Simulation summary

TaN (No. 189), point defect Ar_i, most stable site, Ar next to 4 Ta and 6 N by r2SCAN -> minimum Ar-Ta distance 2.22 Å, minimum Ar-N distance 2.39 Å, distance between the Ar atom and the closest Ta site of the perfect lattice 1.89 Å